Computed values

Mn4CoGa [C2/m] was studied in PET-OMat-S (machine-learned potential) (remark: without LO-TO splitting), where its highest zone-center phonon equals 289 cm-1.
MgIn2SiSe6 [R-3] was studied in r2SCAN, where its formation energy equals -0.63 eV/atom.
HfPtS4 [C2/m] was studied in r²SCAN+D3(BJ), where its calculated band gap equals 0.76 eV.
Within TASK, Tl4SSe [C2/m] (-2.4% biaxial strain in the (010) plane) is found to have a calculated smallest direct gap of 0.448 eV.
Within HSE06, Ti4MnCu3 [P4/mmm] is found to have a density of states within about 0.2 eV of the Fermi level of 0.377 states/eV per atom, a spin polarisation near the Fermi level of -10.62 % and a largest spin moment on one atom of 0.980 μB.
Within PBEsol, SnSe2 [Fd-3m] (on the lattice of SnS2) is found to have a density of states within about 0.4 eV of the Fermi level of 0.309 states/eV per atom.
Within r2SCAN, rhombohedral Bi2Te3 (+1.6% uniaxial strain along [0001]) is found to have a hole mass (harmonic mean over directions) of 0.214 m_e. As measured, unstrained Bi2Te3 (R-3m) has a hole mass of 0.2 m_e (300 K).
Within r2SCAN, Pt8SbP2 [C2/m] is found to have a volume of 16.1 Å³/atom.
Within PBEsol, CaTiF6 [Fm-3m] (+2% biaxial strain in the (001) plane, other dimensions held) is found to have a calculated smallest direct gap of 4.752 eV.
C2I4O2Pt2 [C2/c] was studied in r²SCAN+D3(BJ), where its volume equals 28.9 Å³/atom.
Within r2SCAN, CaAgAl4Ge2 [R-3m] is found to have a density of 4.091 g/cm³, a mean distance to the nearest neighbour of 2.633 Å, a lattice constant a of 4.182 Å, a lattice constant c of 32.25 Å and a mean distance from the Ag site to its 8 nearest neighbours of 2.597 Å.
Within r2SCAN, TiAu2 [I4/mmm] is found to have a density of states within about 0.2 eV of the Fermi level of 0.454 states/eV per atom, a mean Fermi velocity of 3.374 10⁵ m/s, a spin polarisation near the Fermi level of 44.92 % and a largest spin moment on one atom of 0.410 μB.